DFT results

Calculations on originally adsorbate-free amorphous HfO2 following an uptake of 0.8 HCl per nm² (periodic surface cell, 1.20 nm² in area) with rev-vdW-DF2//r2SCAN+rVV10 (remark: one patch of a glass that a learned potential made) yield a shift of the vacuum level from the unmodified surface (against the potential deep in the slab) of 0.06 eV. Calculations on a β-Si3N4(10-10) slab, initially clean, following replacement of nitrogen by fluorine (3.0 N nm⁻², 3 F for each) (periodic surface cell, 1.32 nm² in area) with rev-vdW-DF2//r2SCAN+rVV10 (remark: a rebuilt layer, which a real surface needn't reach) yield a shift of the vacuum level from the unmodified surface (against the potential deep in the slab) of 0.75 eV. With r2SCAN+rVV10, we obtain for (101)-oriented anatase-phase TiO2 with HF adsorbed on its previously bare surface at an areal density of 7.8 nm⁻² (periodic surface cell, 1.16 nm² in area) (remark: a rebuilt layer, which a real surface needn't reach) a shift of the vacuum level from the unmodified surface (against the potential deep in the slab) of 0.40 eV. With HSE06//r2SCAN+rVV10, we obtain for (2×1) Si(100) with H on every dimer atom, one each, plus 1.7 adsorbed HF per nm² (periodic surface cell, 1.18 nm² in area) (remark: a rebuilt layer, which a real surface needn't reach; r2SCAN+rVV10 missed its lab check on level shifts) a shift of the vacuum level from the unmodified surface (against the potential deep in the slab) of 0.24 eV. Calculations on initially bare Si0.5Ge0.5(100), with buckled dimers (p(2×2)), after adsorbing 6.5 HF per nm² (periodic surface cell, 1.23 nm² in area) with HSE06//r2SCAN+rVV10 (remark: a rebuilt layer, which a real surface needn't reach; one random arrangement of the alloy; r2SCAN+rVV10 missed its lab check on level shifts) yield a shift of the vacuum level from the unmodified surface (against the potential deep in the slab) of 0.65 eV. Calculations on AlN(0001), with NH2 on three in four of the top Al atoms and NH3 on the rest, after replacing 1.0 NH2 per nm² by Br (1.00 nm² cell) with RPBE//r2SCAN+rVV10 (remark: the polar slab has an unscreened field) yield a shift of the vacuum level from the unmodified surface (against the potential deep in the slab) of 0.57 eV.